1. pristine W(110), reaction [Cl]* + Hf(NMe2)4 → NMe2* + [Cl]Hf(NMe2)3 (Hf(NMe2)4 = tetrakis(dimethylamido)hafnium) at a full inhibitor layer of dichlorodimethylsilane (bound by SiMe2Cl2 → SiC2H6* + 2 Cl*; 2.0 per nm²), 1.48 nm² cell: rev-vdW-DF2//r2SCAN+rVV10 (remark: not checked against measurements; from a constrained structure, not a true saddle) transition-state energy (relative to the separated reactants) 0.29 eV, activation barrier (from the adsorbed state) 0.93 eV
2. pristine TiN(100), dicarbonyl(cyclopentadienyl)(ethyl)ruthenium adsorbed on a full inhibitor layer of acetylacetone (enol) (bound by Hacac → C5H7O2* + ½ H2; 3.4 per nm²), less one molecule per cell,, 1.78 nm² cell, gas at 10 Pa: transition-state theory on optB88-vdW//r2SCAN+rVV10 (remark: not checked against measurements; its electronic state is in doubt; with estimated vibrations) log10 of the equilibrium fractional coverage by the intact molecule, ignoring reactions (250 °C) -9.0
3. pristine Ru(0001), H2O adsorbed on a full inhibitor layer of (diethylamino)trimethylsilane (bound by SiMe3(NEt2) → SiC7H18N* + ½ H2; 1.9 per nm²), 1.57 nm² cell, gas at 10 Pa: transition-state theory on r2SCAN+rVV10 (remark: this method missed its lab check on layers' densities and losses; includes a rearrangement of the surface) log10 of the equilibrium fractional coverage by the intact molecule, ignoring reactions (250 °C) -10.0
4. OH-terminated amorphous HfO2 (6.7 OH nm⁻²), reaction Si(nPr)Cl3 → Si(nPr)Cl2* + Cl* (Si(nPr)Cl3 = trichloro(propyl)silane), 1.19 nm² cell: r2SCAN+rVV10 (remark: not checked against measurements; one patch of a glass that a learned potential made; other bonds change too) reaction energy (from the separated reactants to the adsorbed products) -1.77 eV
5. bare Cu(110), reaction RuO4 → RuO3* + O*, 1.08 nm² cell: r2SCAN+rVV10 Bader charge of the reacting Ru atom at the transition state 1.45 e, Bader charge of the reacting O atom at the transition state -1.06 e
6. OH-terminated amorphous SiO2 (4.1 OH nm⁻²), reaction Ir(MeCp)(chd) → Ir(MeCp)* + chd (Ir(MeCp)(chd) = (1,3-cyclohexadiene)(methylcyclopentadienyl)iridium), 1.45 nm² cell: r2SCAN+rVV10 (remark: not checked against measurements; one patch of a glass that a learned potential made; the slab has a lower form) reaction energy (from the separated reactants to the separated products) 3.26 eV, reaction energy (from the separated reactants to the separated products, with the surface annealed) 2.78 eV
7. OH-terminated amorphous Al2O3 (7.2 OH nm⁻²), reaction O-H* + Si3H8 → O-SiH2(SiH3)* + SiH4, 1.11 nm² cell, gas at 10 Pa: transition-state theory on r2SCAN+rVV10 (remark: this method missed its lab check on sticking probabilities; includes a surface proton's move; one patch of a glass that a learned potential made; other bonds change too; the slab has a lower form; with estimated vibrations) Arrhenius activation energy of the reaction from the adsorbed state (250 °C) 1.01 eV